Simulation summary

formula, symmetry, system, theory, remark, result
4H-silicon carbide, -, "Cᵢ-Nᵢ complex, 4H polytype, charge -1, C1 symmetry, local vibrational mode: the highest of 7, shared by the defect's N and C", HSE06 at r2SCAN's lattice, -, harmonic wavenumber 1334 cm-1
β-Si3N4(0001) with 6.0 NH2 and 6.0 NH per nm², -, "gain peak (mostly the C-H stretch of CH3 bonded to N) in the infrared difference spectrum (after less before, reacting groups only, field normal to the surface, 20 cm-1 line width) of the step N-H* + SiMe3(NMe2) → N-SiMe2(NMe2)* + CH4, 1.5 nm² cell", r2SCAN+rVV10, such values missed their lab check in r2SCAN+rVV10; the product may have lower forms, harmonic wavenumber 2925 cm-1
Q³ α-cristobalite SiO₂(101) surface (4.9 SiOH nm⁻²), -, "band of the O-H stretch of hydrogen-bonded OH bonded to Hf and Si (one mode per cell) at the reacting site before the step O-HfCl3* + NH3 → O-HfCl2(NH2)* + HCl (earlier: HfCl4 binds at O-H and loses Cl as HCl), cell area 1.6 nm²", r2SCAN+rVV10, such values missed their lab check in r2SCAN+rVV10, harmonic wavenumber 3537 cm-1; harmonic wavenumber with D in place of H 2576 cm-1
Si(001)-2×1 without spectator adsorbates, -, "band of the Si-H stretch of SiH bonded to Ge and two Si (one mode per cell) at the reacting site before the step H* + H* → H2(g) (at the two atoms of one dimer (Si-H and Ge-H)), cell area 2.4 nm²", r2SCAN+rVV10, -, harmonic wavenumber 2171 cm-1; anharmonic wavenumber (Morse estimate) 2091 cm-1; harmonic wavenumber with D in place of H 1562 cm-1
monoclinic hafnium oxide, P2₁/c, "Si_Hf-Sr_Hf complex, charge -2, C1 symmetry, local vibrational mode: the 3rd highest of 3", HSE06 at r2SCAN's lattice, "its lab check passed, but had no case like this; may lie within the host's longitudinal optical band", harmonic wavenumber 844 cm-1
H-passivated Ge(100)-2×1 surface made up of H–Ge–Ge–H dimers, -, "gain peak (mostly the antisymmetric C-H stretch of CH3 bonded to N) in the infrared difference spectrum (after less before, reacting groups only, field normal to the surface, 20 cm-1 line width) of the step Ge-H* + SiMe3(NMe2) → Ge-NMe2* + SiHMe3, cell area 1.3 nm²", r2SCAN+rVV10, the product may have lower forms, harmonic wavenumber 3054 cm-1